{"compound": "H diffusion along the coincidence interface of Mo(110) with Si-terminated 3C-SiC(111)", "system": "matched at 6:5 surface cells, rotated by 19.5°, SiC strained by 2.3% and 0.2%", "method": "DFT (PBEsol)", "remark": "the same calculation in r2SCAN missed its lab check; an idealized interface", "segregation energy from its most stable site in bulk Mo (negative if bound) [eV]": -0.80}
{"compound": "product complex of the gas-phase protolysis MoHCp(CO)3 + CH3OH → MoH(CH3O)(CO)3 + CpH", "system": "total electron spin 0", "method": "ωB97X-D3(BJ)", "H-C distance (bond that the reaction forms) [Å]": 1.10, "H-C Mayer bond order (bond that the reaction forms)": 0.93}
{"compound": "CaF2", "space_group": "Fm-3m", "system": "O on F's site next to Y on Ca's site, in its lowest form at each charge", "method": "HSE06 hybrid DFT", "remark": "the supercell may bias an open shell's anisotropy; not checked against measurements", "slope of the formation energy with tensile biaxial strain in the (001) plane (charge +1, Fermi level at the valence band top, minimum over orientations) [meV/%]": -49, "slope of the formation energy with tensile biaxial strain in the (001) plane (charge +1, Fermi level at the valence band top, maximum over orientations) [meV/%]": 2, "slope of the formation energy with tensile strain under uniaxial stress along [110] (charge +1, Fermi level at the valence band top, minimum over orientations) [meV/%]": -18, "slope of the formation energy with tensile strain under uniaxial stress along [110] (charge +1, Fermi level at the valence band top, maximum over orientations) [meV/%]": 0}
{"compound": "Zn on Hf's site near the interface of amorphous HfO2 on amorphous InGa3Zn2O8", "system": "5.6 Å into the amorphous HfO2 from interface 2, at a site bonded to 7 O", "method": "r2SCAN meta-GGA", "remark": "one site in one model; a metastable level in HSE06; the glass itself may hold the carrier; includes a wider rearrangement of the stack; not converged with the cell's size; the same calculation in HSE06 missed its lab check", "transition level above valence band of amorphous InGa3Zn2O8 (-1/-2) [eV]": 0.41}
{"compound": "zircon-type hafnium(IV) silicate", "system": "La–N complex (La_Hf–N_O), most favourable atomic arrangement for each defect charge", "method": "DD-r²SCAN", "remark": "the pair may not be bound; not checked against measurements", "transition level above valence band (0/-1) [eV]": 2.86, "pressure coefficient of the transition level's height above the valence band (0/-1) [meV/GPa]": 0, "pressure coefficient of the transition level's depth below the conduction band (0/-1) [meV/GPa]": 25}
{"compound": "GaP (gallium monophosphide)", "system": "N–O complex (N_P–O_P), charge 0, Cs symmetry, local vibrational mode: the 3rd highest of 5", "method": "HSE06 at r²SCAN's lattice", "harmonic wavenumber (64-site cell, one k-point) [cm-1]": 473}
{"compound": "GaN(0001), with three F for every four top Ga atoms, after adsorbing 7.6 HF per nm²", "system": "removal of one surface atom as GaF3(g), 1.05 nm² cell", "method": "HSE06//r²SCAN+rVV10", "remark": "not checked against measurements; a rebuilt layer, which a real surface needn't reach; an upper bound; the polar slab has an unscreened field", "removal energy (at the easiest site found, with any ligands taken from the surface) [eV]": 1.83}
{"compound": "gaseous TaCl2", "system": "name: tantalum dichloride", "method": "G0W0@ωB97X-D3(BJ)//ωB97X-D3(BJ)", "remark": "not checked against measurements; a ground state's spin is unsure", "binding energy of occupied level 7 (counted from the highest, with levels of like energy grouped) [eV]": 24.6, "binding energy of occupied level 8 (counted from the highest, with levels of like energy grouped) [eV]": 25.1}
{"compound": "rutile SnO2", "space_group": "P42/mnm", "system": "Nb on Sn's site next to a vacancy of Sn, charge -2, spin 1/2, about C1 symmetry, nucleus: Sn with 6 O at 1.93 to 2.12 Å, 2.1 Å from the atom with the most spin", "method": "HSE06 hybrid DFT", "net spin on the atom (in its Voronoi cell) [electrons]": -0.005, "net s spin on the atom (in its PAW sphere) [electrons]": -0.004, "net p spin on the atom (in its PAW sphere) [electrons]": -0.007, "net d spin on the atom (in its PAW sphere) [electrons]": -0.001, "net f spin on the atom (in its PAW sphere) [electrons]": 0.002}
{"compound": "BN", "space_group": "F-43m", "system": "Ga on B's site at the perfect screw dislocation, Burgers vector 1/2⟨110⟩, line along ⟨110⟩, lowest core structure found, one defect per 10.2 Å of line", "method": "r2SCAN meta-GGA", "remark": "this method missed its lab check in Si", "binding energy to the dislocation (positive if they attract, charge 0) [eV]": 1.06}
{"compound": "ClF3 adsorbed at the bare (110) facet of InP", "system": "associative (non-dissociative) adsorption at 0.68 nm⁻²", "method": "ωB97M-V//r²SCAN+rVV10", "remark": "the same calculation in r2SCAN+rVV10 missed its lab check; at best metastable, as a reacted form is lower in r2SCAN+rVV10", "adsorption energy (negative if bound) [eV]": -0.60}
{"compound": "CoSi2 (cobalt disilicide)", "space_group": "Fm-3m, no. 225", "system": "freestanding 1.13 nm thick membrane with (110) surface orientation, made, slab of 6 atomic layers, ordered H adlayer (5 atoms/nm²) on the top surface", "method": "r2SCAN meta-GGA", "relaxed interlayer spacing (layers 1 and 2 from the top) [Å]": 1.853, "relaxed interlayer spacing (layers 2 and 3 from the top) [Å]": 1.888, "relaxed interlayer spacing (layers 3 and 4 from the top) [Å]": 1.869}